{"formula": "Ba₂InO₃Cl (100)", "sg": "P4/nmm", "case": "10.5-Å-thick slab", "xc": "r²SCAN+D3(BJ)+SOC", "remark": "doubtful: it includes the strain energy of another functional's geometry", "surface formation energy [J/m^2]": 0.92}
{"formula": "WRh3", "sg": "I4/mmm", "case": "(100) surface, 3.8 Å film", "xc": "MACE-MPA-0 (machine-learned potential)", "surface formation energy [J/m^2]": 2.40}
{"formula": "Mg₃YZn₃ (0001)", "sg": "P6₃/m", "case": "4.5-Å-thick slab", "xc": "r²SCAN", "surface formation energy [J/m^2]": 0.93}
{"formula": "RbKAu₂ (010)", "sg": "Amm2", "case": "14.1-Å-thick slab", "xc": "PET-MAD-S 1.6 (machine-learned potential)", "surface formation energy [J/m^2]": 0.36}